Crystal & Symmetry & System & Functional & Result & measured \\
\hline
MnB$_{12}$CAs & Ima2, no. 46 & - & DFT (PBE) & largest spin moment on one atom 3.560 μB & - \\
rock-salt MnTe & - & using the CrTe cell parameters & HSEsol & calculated band gap 0.00 eV & unstrained MnTe (NiAs type, P63/mmc): band gap 1.27 eV \\